Computed values

crystal; symmetry; case; method; result
ordered Ga0.75Al0.25As; #115; iron-for-gallium substitution (FeGa) (site 2 of 2), doped at 1 in 12, biaxially strained by +1% in the (001) plane; r2SCAN+rVV10; calculated gap between filled and empty levels 0.154 eV
NiPS3; C2/m; neutral S-on-Ni antisite, 30-atom cell; vdW-DF; calculated gap between filled and empty levels 0.168 eV
quartz-type germania; -; nitrogen-for-oxygen substitution (NO), x_N = 5.56%; HSE06@PBE; "calculated gap between filled and empty levels 3.216 eV; net spin moment of the cell 1 μB; largest spin moment on one atom 0.308 μB"
ZnGeCSe; #24; neutral copper interstitial (Cu_i), 32-atom simulation cell; PBE; calculated gap between filled and empty levels 0.000 eV